## amorphous Co–Cr–B (51 at.% Co, 34 at.% Cr and 15 at.% B)
r2SCAN meta-GGA results
remark: a learned potential made the glass
harmonic heat capacity at 100 K: 0.231 kJ/(kg K)
harmonic heat capacity at 150 K: 0.328 kJ/(kg K)
harmonic heat capacity at 200 K: 0.385 kJ/(kg K)
harmonic heat capacity at 250 K: 0.419 kJ/(kg K)
harmonic heat capacity at 300 K: 0.441 kJ/(kg K)
harmonic heat capacity at 400 K: 0.466 kJ/(kg K)

## amorphous Si:H (27 at.% H, density 2.288 g/cm³)
r²SCAN+rVV10 results
remark: a learned potential made the glass; this method failed its lab check; its conductivities tend to be low
Allen-Feldman thermal conductivity at 300 K: 0.607 W/mK
thermal diffusivity (300 K): 0.326 mm²/s